cadmium hafnate (#148) by HSE06 -> calculated energy band gap 4.60 eV
Y₃MgN (#221) by HSE06 -> calculated energy band gap 0.00 eV
VNi₆Ge (#123) by r²SCAN -> lowest E_f (antisite pair) 0.46 eV
Ca₃Co₂V₃O₁₂ (#15) by r2SCAN+U -> surface V_O formation energy 4.58 eV
ZnHfF₆ (#225) by PBE0 -> volume 16.4 Å3/atom
tetradymite-type Bi₂Te₂Se (#166) by HSE06 -> calculated energy band gap 0.50 eV; vs experiment: band gap 0.3 eV (n-type)
tungsten digermanide (#62), (102) face by r²SCAN -> r2SCAN energy change on adsorption of N₂ without dissociation -0.48 eV
NaSmTe2 (R-3m) by r²SCAN -> bulk elastic modulus 31 GPa